Calculations on hexagonal InMgPt (P-62m) with r²SCAN yield a width of hyperbolic range of 0.00 eV and a mean interband ε2 from 800 to 2500 nm of 63.
With r²SCAN, we obtain for tetragonal AlAu2CaGa (P4/nmm) a width of hyperbolic range of 0.00 eV and a mean interband ε2 from 800 to 2500 nm of 51.
Calculations on orthorhombic Cu5GaLa2 (Cmcm) with r²SCAN yield a width of hyperbolic range of 0.00 eV and a mean interband ε2 from 800 to 2500 nm of 46.
Calculations on triclinic Al2Ga3Zn (P-1) with r²SCAN yield a width of hyperbolic range of 0.00 eV and a mean interband ε2 from 800 to 2500 nm of 79.
With r²SCAN, we obtain for hexagonal YbCu5 (P6/mmm) a width of hyperbolic range of 0.00 eV and a mean interband ε2 from 800 to 2500 nm of 44.
With r²SCAN, we obtain for orthorhombic Cu2PtSn (Pmmn) a width of hyperbolic range of 0.00 eV and a mean interband ε2 from 800 to 2500 nm of 24.
Calculations on monoclinic Au4Bi3Ga2 (C2/m) with r²SCAN yield a width of hyperbolic range of 0.00 eV and a mean interband ε2 from 800 to 2500 nm of 67.
Calculations on tetragonal CHf2N (P4/mmm) with r²SCAN yield a width of hyperbolic range of 0.00 eV and a mean interband ε2 from 800 to 2500 nm of 12.